Computed values

When the (10-10) facet of Li5Mg (space group P-62m, #189) (18.3 Å slab) is calculated with RPBE (remark: doubtful: it includes the strain energy of another functional's geometry), the surface energy is 0.55 J/m^2.
We ran DFT (PBE) on the (11-20) facet of wurtzite gallium antimonide (4.4 Å slab) and found that its E_vac − E_VBM is 5.11 eV. As measured, GaSb (F-43m) has an ionisation energy of 4.91 eV.
We ran optB88-vdW on YInSc4Al4N10 (space group P-1, #2) and found that its hole conductivity effective mass (directional harmonic mean) is 0.422 m₀.
We ran HSE06 hybrid DFT on diamond cubic Si (space group Fd-3m) and found that its theoretical E_g (direct) is 3.328 eV. As measured, it has a smallest direct gap of 3.4 eV (diamond, approximate).